Calculated properties

Q: What does r2SCAN+U give for SrLaMnTaO6 (No. 4)?
A: The bulk modulus is 148 GPa.

Task: estimate the r2SCAN+rVV10 result for NaTi6B10Sb2 (No. 164).
Answer: bulk modulus 154 GPa

Q: What does r2SCAN give for SrPtO3 (No. 62)?
A: The bulk modulus is 85 GPa.

Task: estimate the r2SCAN+U result for SrV11As8O35 (No. 75).
Answer: bulk modulus 35 GPa

Q: What does r2SCAN+rVV10 give for W3TeSe5 (No. 8)?
A: The bulk modulus is 48 GPa.

Q: What does r2SCAN+rVV10 give for LiMg3InTe5 (No. 1)?
A: The bulk modulus is 34 GPa.

Q: What does r2SCAN+rVV10 give for Ge28Sb3 (No. 160)?
A: The bulk modulus is 65 GPa.

Q: What does r2SCAN give for Co3Zn4 (P-3m1)?
A: The bulk modulus is 131 GPa.

Task: estimate the r2SCAN result for La5Te4 (No. 87).
Answer: bulk modulus 47 GPa

Task: estimate the r2SCAN result for KLiAu (No. 129).
Answer: bulk modulus 16 GPa

Task: estimate the r2SCAN result for Cu8Ni4Fe3AlS16 (No. 121).
Answer: bulk modulus 86 GPa

Task: estimate the r2SCAN+rVV10 result for LiMg4SbTe3 (R3m).
Answer: bulk modulus 37 GPa

Task: estimate the r2SCAN result for CoB (cobalt monoboride) (No. 141).
Answer: bulk modulus 309 GPa

Task: estimate the r2SCAN result for MoSnSb (P4/mbm).
Answer: bulk modulus 128 GPa

Q: What does r2SCAN give for ReAu5Bi3Sb9 (No. 147)?
A: The bulk modulus is 81 GPa.

Task: estimate the PBEsol result for Mg5Ta4O15 (P1).
Answer: bulk modulus 167 GPa

Q: What does r2SCAN give for ordered HfGe0.5Si0.5 (No. 51)?
A: The bulk modulus is 150 GPa.

Q: What does r2SCAN give for Sc4Ta2C5 (No. 1)?
A: The bulk modulus is 163 GPa.

Task: estimate the r2SCAN result for LiBa2GaO4 (No. 154).
Answer: bulk modulus 77 GPa

Q: What does r2SCAN give for KPtSn (Pnma)?
A: The bulk modulus is 60 GPa.

Task: estimate the r2SCAN+rVV10 result for Ba2RhGa (R3m).
Answer: bulk modulus 20 GPa

Q: What does r2SCAN give for HfTi2Ru2Ir (No. 164)?
A: The bulk modulus is 225 GPa.

Task: estimate the r2SCAN+U result for V4O9 (Pbcn).
Answer: bulk modulus 37 GPa

Task: estimate the r2SCAN result for NaNb4C2N3 (No. 166).
Answer: bulk modulus 207 GPa